{"compound": "Sr2ZnGa4Ge3", "space_group": "P-4m2", "method": "DFT (r2SCAN)", "ΔEf [eV per atom]": -0.36}
{"compound": "barium zirconate", "space_group": "R-3", "method": "DFT (r2SCAN)", "E above hull [meV/atom]": 126, "cohesion energy [eV per atom]": 6.72, "crystallographic density Dx [g/cm3]": 5.60, "experiment": "BaZrO3 (Pm-3m): density = 6.26 g/cm³ (pycnometry)"}
{"compound": "intermetallic Rh2FeGa", "space_group": "Fm-3m", "method": "DFT (r2SCAN)", "real part of the relative permittivity at 633 nm": 14, "imaginary part of the dielectric constant at a wavelength of 633 nm": 25}
{"compound": "Nd(S2O7)(HSO4)", "space_group": "P2_1/c", "method": "DFT (r2SCAN)", "density of states effective mass for electrons [m_e]": 4.4, "NC (300 K) [per cm³]": 2.3e+20, "energy separation to the next conduction band [eV]": 0.00, "hole effective mass [m_e]": 11, "effective hole mass for density of states calculations [m_e]": 11, "valence band effective density of states Nv at 300 K [per cm³]": 9e+20}
{"compound": "intermetallic SrCa3Ni", "space_group": "Pmn2_1", "method": "r²SCAN+rVV10", "unscreened intraband plasma energy [eV]": 2.18, "minimum principal-axis bare plasma energy ħω_p,min [eV]": 1.94, "position of the lowest plasmon resonance [eV]": 5.02, "plasmonic FOM (−Re ε/Im ε) at 633 nm": 1.2, "opaque-surface solar absorptance α_sol [%]": 32, "VLT (10 nm film) [%]": 50}
{"compound": "K2TiBr2Cl4", "space_group": "I4/mmm", "method": "r²SCAN+rVV10", "ab-plane hole mass [m_e]": 2.5, "hole effective mass along c [m_e]": 0.83}
{"compound": "intermetallic La2ScGa", "space_group": "P2_1/m", "method": "DFT (r2SCAN)", "⟨V_Bader⟩(La) [Å3]": 29.1, "⟨V_Bader⟩(Sc) [Å3]": 19.9, "⟨V_Bader⟩(Ga) [Å3]": 32.9}
{"compound": "bismuth gallium selenide (BiGa2Se4)", "space_group": "P4/nnc", "method": "hybrid DFT (HSE06)", "theoretical band gap [eV]": 2.81}
{"compound": "KScSn2Br8", "space_group": "P2/m", "method": "r²SCAN+rVV10", "Vzz at the K nucleus [×10²¹ V/m²]": -1.02, "asymmetry parameter of the electric field gradient at K": 0.33, "magnitude of e²qQ/h at the K site [MHz]": 1.49, "max. NQR freq. (K) [MHz]": 0.757, "Vzz at the Sc nucleus [×10²¹ V/m²]": -0.34, "asymmetry parameter of the electric field gradient at Sc": 0.01}
{"compound": "K3YSi2O7", "space_group": "P6_3/mmc", "method": "DFT (r2SCAN)", "crystallographic density Dx [g/cm3]": 3.05}
{"compound": "Ba2Ni3CuSi2", "space_group": "P3m1", "method": "DFT (r2SCAN)", "K0 [GPa]": 77}
{"compound": "La2MnPt4Ge3", "space_group": "P-4m2", "method": "DFT (r2SCAN)", "⟨V_Bader⟩(La) [Å3]": 21.0, "⟨V_Bader⟩(Mn) [Å3]": 12.5, "⟨V_Bader⟩(Pt) [Å3]": 23.4, "⟨V_Bader⟩(Ge) [Å3]": 15.7}